Computed values

CaIr4Si3 [P4/mmm]
functional: r²SCAN
electrical resistivity at 300 K: 11.8 micro-ohm cm

Li4Mg [R-3m]
functional: r²SCAN
electrical resistivity at 300 K: 9.3 micro-ohm cm

Nb6InC4 [Cmcm]
functional: r²SCAN
electrical resistivity at 300 K: 54.2 micro-ohm cm

ScSnO2 [R-3m]
functional: GGA-PBEsol
electrical resistivity at 300 K: 11.6 micro-ohm cm

NbCoSi [Pnma]
functional: GGA-PBEsol
electrical resistivity at 300 K: 52.4 micro-ohm cm

NdMg [Pm-3m]
functional: r²SCAN
electrical resistivity at 300 K: 60.7 micro-ohm cm

Y2Ni5Cu5 [Pmmm]
functional: r²SCAN
electrical resistivity at 300 K: 16.1 micro-ohm cm

Zr3Tc2Zn [P-3m1]
functional: r²SCAN
electrical resistivity at 300 K: 18.1 micro-ohm cm

Sr2Pd2Ag15 [R-3m]
functional: r²SCAN
electrical resistivity at 300 K: 8.4 micro-ohm cm

Ti2AlN MAX phase
functional: GGA-PBEsol
electrical resistivity at 300 K: 17.9 micro-ohm cm
experiment: resistivity 25 μΩ cm (ceramic)

AgAs3 [R-3m]
functional: GGA-PBEsol
electrical resistivity at 300 K: 20.5 micro-ohm cm

Ti2CuSi4 [Cmcm]
functional: GGA-PBEsol
electrical resistivity at 300 K: 30.7 micro-ohm cm

YRuCu [Imma]
functional: r²SCAN
electrical resistivity at 300 K: 25.1 micro-ohm cm

Ba3Pt7B2 [R-3m]
functional: r²SCAN
electrical resistivity at 300 K: 27.7 micro-ohm cm

ScTi4N5 [C2/m]
functional: r²SCAN
electrical resistivity at 300 K: 26.8 micro-ohm cm

BaRhCd [Pnma]
functional: r²SCAN
electrical resistivity at 300 K: 45.8 micro-ohm cm

Th2AsN2 [P-3m1]
functional: GGA-PBEsol
electrical resistivity at 300 K: 153.5 micro-ohm cm

Hf2ZrC3 [P-3m1]
functional: r²SCAN
electrical resistivity at 300 K: 14.5 micro-ohm cm

Th2NiIr [P21/m]
functional: GGA-PBEsol
electrical resistivity at 300 K: 16.7 micro-ohm cm

Sc2BC2 [I4/mmm]
functional: r²SCAN
electrical resistivity at 300 K: 20.3 micro-ohm cm

HoNi2B [P6422]
functional: r²SCAN
electrical resistivity at 300 K: 57.5 micro-ohm cm

Ti8C3N4 [C2/m]
functional: r²SCAN
electrical resistivity at 300 K: 22.1 micro-ohm cm

Sc12Ni5Al [Immm]
functional: GGA-PBEsol
electrical resistivity at 300 K: 173.3 micro-ohm cm

CaPd5Si [P4/mmm]
functional: r²SCAN
electrical resistivity at 300 K: 7.7 micro-ohm cm